We ran HSE12 on intermetallic Au<sub>7</sub>CdInGa<sub>2</sub> (space group #5) and found that its V/N is 19.0 Å³/atom.
When Cu incorporated on the Pd sublattice (CuPd) (next to 4 Co, 5 Ni and 3 Pd) in intermetallic Co<sub>2</sub>Pd<sub>3</sub>Ni<sub>3</sub> (space group #8) (substitution level 1/9) is calculated with PBEsol, the unit-cell parameter a is 10.95 Å, the unit-cell edge length b is 2.599 Å, the c lattice constant is 8.584 Å, the doped-site bond distance d<sub>avg</sub>, averaged over the 12 nearest neighbours is 2.549 Å and the volume change per atom is -1.213 %.
We ran rMS-RPBEl on Ta incorporated on the Sn sublattice (TaSn) in a sheet of SnTeS<sub>4</sub> (substitution level 1/12) and found that its net spin magnetic moment per cell is 1 μB and its maximum local spin moment is 0.336 μB.
When Zr incorporated on the Sc sublattice (ZrSc) (site 2 of 3) in scandium carbide Sc<sub>8</sub>C<sub>5</sub> (space group #12) (substitution level 1/16) is calculated with r2SCAN, the unit-cell parameter a is 11.12 Å, the unit-cell edge length b is 6.603 Å, the c lattice constant is 7.950 Å, the doped-site bond distance d<sub>avg</sub>, averaged over the 3 nearest neighbours is 2.177 Å and the volume change per atom is -0.189 %.
When WRhPt (space group I4mm) is calculated with MS-PBEl, the electronic DOS in a window of about ±0.2 eV centered on the Fermi energy is 0.706 states/eV per atom and the ⟨v<sub>F</sub>⟩ is 5.284 10⁵ m/s.
When In3GaSb4 (space group P-4m2) is calculated with r2SCAN, the unit-cell parameter a is 4.602 Å and the c lattice constant is 12.75 Å.
We ran HSE06 on a film with its surfaces parallel to the (100) planes of hafnium titanium carbide Hf<sub>4</sub>TiC<sub>5</sub> (parent-cubic {310} orientation, thickness of about 7 Å, with replacement of the outermost carbon by boron) and found that its calculated energy gap is 0.00 eV.
When intermetallic Ba<sub>2</sub>Al (space group #189) is calculated with LDA, the electronic DOS in a window of about ±0.2 eV centered on the Fermi energy is 1.242 states/eV per atom.
We ran PBEsol on a neutral vacant Sr site (VSr) in strontium lanthanum tin oxide Sr<sub>2</sub>La<sub>4</sub>Sn<sub>3</sub>O<sub>2</sub> (space group #139) (33-atom cell, chemical potentials of the pure elements) and found that its E<sub>f</sub> is 3.31 eV.
We ran r2SCAN on the (111) face of intermetallic CrIr<sub>3</sub> (space group #221) (6.5-Å-thick slab) (remark: doubtful) and found that its WF is 5.05 eV.
When the (11-20) face of hafnium zirconium titanium nitride HfZr<sub>2</sub>TiN<sub>4</sub> (space group #156) (7.7-Å-thick slab) is calculated with rev-vdW-DF2 (remark: doubtful: it includes the strain energy of another functional's geometry), the surface energy σ is 2.80 J/m².
When the hafnium zirconium iridium boride HfZrIr<sub>6</sub>B (space group #216) is calculated with HSE06, the electronic DOS in a window of about ±0.4 eV centered on the Fermi energy is 0.279 states/eV per atom and the energy of mixing ΔE<sub>mix</sub> (reference states: Zr<sub>2</sub>Ir<sub>6</sub>B and Hf<sub>2</sub>Ir<sub>6</sub>B, both in space group Fm-3m) is 0.565 meV per atom.
We ran PBEsol on the (110) face of intermetallic Ca<sub>4</sub>PdIn (space group #15) (14.5-Å-thick slab) and found that its electronic DOS in a window of about ±0.2 eV centered on the Fermi energy is 0.686 states/eV per atom.
When neutral antisite Sb on the As sublattice (SbAs) (site 3 of 3) in Al<sub>6</sub>As<sub>5</sub>Sb (space group #146) (calculated in a cell of 48 atoms) is calculated with TPSSh, the calculated largest eigenvalue gap in the neighborhood of the Fermi level is 2.042 eV and the calculated energy gap between occupied and unoccupied states is 2.042 eV.
We ran rev-vdW-DF2 on the (100) surface of SrGaBi (space group Pnma) (12.5 Å film) and found that its calculated energy gap is 0.00 eV.
We ran PBEsol on the lead tin selenide Pb<sub>4</sub>SnSe<sub>5</sub> (space group #12) and found that its modulus of rigidity (Hill average) is 30.10 GPa, its modulus of elasticity (Hill average) is 76.11 GPa, its polycrystalline Poisson's ratio ν (Hill average) is 0.264, its polycrystalline longitudinal elastic wave velocity v<sub>l</sub> is 3.433 km/s, its polycrystalline shear wave velocity is 1.943 km/s and its Debye temperature (elastic) is 211.9 K.